{"compound": "CdZn4Se4Te", "space_group": "Imm2", "system": "at 1.5 GPa", "method": "HSE06", "remark": "without LO-TO splitting", "highest Γ-point phonon frequency [cm^-1]": 235}
{"compound": "Ru3Pt2Ni", "space_group": "P4/mmm", "system": "+0.75% biaxial strain in the (100) plane", "method": "HSE06", "remark": "without LO-TO splitting", "highest Γ-point phonon frequency [cm^-1]": 257}